Formula  Space group  Functional  Remark  Formation energy [eV per atom]
monoclinic HfZrGe2O8  Pm, #6  SCAN  doubtful: it includes the strain energy of another functional's geometry  -2.76